| Compound | System | Functional | Remark | Arrhenius parameter Ea for the forward rate constant at 250 °C [eV] | log10 k_fwd (k_fwd in s⁻¹) at 250 °C | log10 of the rate constant of the reverse reaction in s⁻¹ at 250 °C |
|---|---|---|---|---|---|---|
| amorphous HfO2 with 6.7 OH per 100 Å² of surface | reaction C2H6ClOSi* + H* → C2H7ClOSi at a full inhibitor layer of dichlorodimethylsilane (bound by SiMe2Cl2 + H* → SiC2H6Cl* + HCl; 3.3 per nm²), lateral cell area: 1.19 nm² | transition-state theory on rev-vdW-DF2//r²SCAN+rVV10 | r2SCAN+rVV10 missed its lab check on layers' densities and losses; one patch of a glass that a learned potential made; the saddle may be that of another motion | 0.61 | 8.0 | 11.4 |